Compound, Symmetry, Functional, ΔE(VB1–VB2) [eV]
Cs6Br2ClF3, C2/m, r2SCAN+rVV10, 0.00
C14H14N4, P-1, r2SCAN+rVV10, 0.00
In2 Si1 Te1, I-42d, r2SCAN+rVV10, 0.00
Cl4 Cu1 Fr1, C2/c, r2SCAN+rVV10, 0.00
B1 F5 Tl1, P-1, r2SCAN meta-GGA, 1.47
Ag1 O2 Rh1, P63/mmc, r2SCAN meta-GGA, 0.00
Cu2 O3 Si1, Imm2, r2SCAN meta-GGA, 0.16
Cd2 Cs3 K1 Sn2, Pm, r2SCAN meta-GGA, 0.23
Zn3ScGaO6, R3m, r2SCAN meta-GGA, 0.00
Ag2 Ce1 Cl9 K3, P-3m1, r2SCAN+rVV10, 0.00
O8 Sn1 Ta2 Zn2, C2/c, r2SCAN meta-GGA, 0.07
C24H26Cl2N4O12, P2/c, r2SCAN+rVV10, 0.00